DFT results

Within r2SCAN, La4SbSn (C2/c) is found to have a formation energy of -0.80 eV per atom.
Ba5PSb2 (Pnma) was studied in r2SCAN+rVV10, where its formation energy equals -1.26 eV per atom.